Simulation summary

compound & symmetry & functional & remark & result & observed \\
\hline
Y2Ag2SeS3 & Cm & DFT-HSE06 & - & maximum phonon frequency at Γ (simulation cell) 283.9 cm-1; mixing energy relative to YAgS$_{2}$ and YAgSe$_{2}$ in the C2/m structure 5.205 meV per atom & - \\
HfTaF6 & Fm-3m & DFT (LDA) & doubtful: a missing or small moment may come from starting with too little spin, or none & V/N 16.8 Å^3/atom & - \\
Cu$_{2}$CrGaO$_{4}$ & C2/m, #12 & mBEEF & - & maximum spin magnetic moment on a single atom 2.888 μ_B & - \\
LaCuSn$_{3}$ & I4mm, #107 & revTPSS & - & calculated band gap E$_{g}$ 0.00 eV & - \\
TiBC & P6$_{3}$/mmc, #194 & DFT-PBEsol & - & V/N 7.9 Å^3/atom & - \\
Sn$_{3}$STe$_{5}$ & P3m1, #156 & rVV10 & - & wavenumber of the lowest-lying optical phonon at the Brillouin zone centre (negative if imaginary) -36.73 cm-1 & - \\
lead bromide (PbBr$_{2}$) & P3m1, #156 & r2SCAN+rVV10 & - & density 5.785 g/cm3; average nearest-neighbor distance 3.041 Å; a-axis lattice constant 4.409 Å; avg. NN distance at the Pb site (6 neighbors) 3.042 Å & PbBr2 (Pnma): density = 6.66 g/cm³ \\
AgNiCu2 & Pmm2 & DFT-HSE06 & - & electronic density of states near the Fermi level (within about 0.2 eV) 0.277 states/eV per atom; avg. Fermi velocity v$_{F}$ 8.164 10⁵ m/s & - \\